[mBEEF] hexagonal InV₄C₂Sb (space group P-6m2): density of states within about 0.2 eV of the Fermi level = 0.685 states/eV per atom
[PBEsol] rhombohedral SnPdAu₂ (space group R3m), in the Au₂CuSn lattice: density of states within about 0.2 eV of the Fermi level = 0.392 states/eV per atom, mean Fermi velocity = 8.444 10⁵ m/s, Drude plasma energy (mean over directions) = 6.971 eV, Drude plasma energy (in the basal plane) = 6.856 eV, Drude plasma energy (along c) = 7.194 eV, resistivity times mean free path, ρλ (mean over directions) = 9.712 10⁻¹⁶ Ω m²